At the r2SCAN+rVV10 with HSE06 band edges level, a Li interstitial defect in hexagonal hafnium sulfide (HfS2) (P63/mmc) shows a transition level ε(+/0) measured from the VBM of 1.85 eV and a transition level ε(+/0) measured down from the CBM of 0.03 eV.
According to HSE06 hybrid DFT, Na substituting for Rb in tetragonal rubidium palladium hydride (Rb3PdH5) (P4/mbm) (site multiplicity 4, Wyckoff letter h, frac. coords 0.18 0.68 0.5) has a transition level ε(2+/0) measured from the VBM of 1.37 eV and a transition level ε(2+/0) measured down from the CBM of 2.44 eV.
According to r2SCAN with HSE06 band edges, Nd on Li's site in LiTlNd2Mo4O16 (C2/c) (remark: further charges may be stable; 4f levels left out) has a transition level ε(2+/+) measured from the VBM of 3.01 eV, a transition level ε(2+/+) measured down from the CBM of 0.80 eV, a transition level ε(+/0) measured from the VBM of 3.53 eV and a transition level ε(+/0) measured down from the CBM of 0.28 eV.
At the PBE0 level, a Ge vacancy paired with Si substituting for Ge in rutile GeO2 (P42/mnm) (remark: Si_Ge–v_Ge(-4) may not be converged; Si_Ge–v_Ge can rearrange into a lower defect) shows a transition level ε(3−/4−) measured from the VBM of 2.51 eV.
At the HSE06 hybrid DFT level, a Na interstitial defect in diamond-cubic Ge shows a transition level ε(+/0) measured from the VBM of 0.77 eV and a transition level ε(+/0) measured down from the CBM of 0.00 eV.
According to HSE06 hybrid DFT, Mg substituting for Si paired with Mg substituting for Si in β-Si3N4 has a transition level ε(2−/3−) measured from the VBM of 2.32 eV and a transition level ε(2−/3−) measured down from the CBM of 3.46 eV.
At the HSE06 hybrid DFT level, Sr substituting for Ag in tetragonal cesium silver oxide (CsAgO) (I4/mmm) shows a transition level ε(+/0) measured from the VBM of 2.33 eV and a transition level ε(+/0) measured down from the CBM of 0.42 eV.
At the HSE06 hybrid DFT level, a native Ta interstitial in triclinic bismuth tantalum oxide (Bi3TaO7) (P-1) shows a transition level ε(5+/4+) measured from the VBM of 2.45 eV, a transition level ε(5+/4+) measured down from the CBM of 1.28 eV, a transition level ε(4+/3+) measured from the VBM of 2.56 eV, a transition level ε(4+/3+) measured down from the CBM of 1.17 eV, a transition level ε(3+/+) measured from the VBM of 2.56 eV and a transition level ε(3+/+) measured down from the CBM of 1.16 eV.